HISS run on substitutional P on the Si site with added H near the SiO2/4H-SiC{0001} interface, interface 1 (SiO2 on the silicon face, (0001), of 4H-SiC), 3.2 Å into the 4H-SiC (remark: one site in one model; not checked against measurements) finished: passivation reaction energy (negative if exothermic) exchanging atoms with H2 molecules (Fermi level at mid-gap of 4H-SiC) = 2.17 eV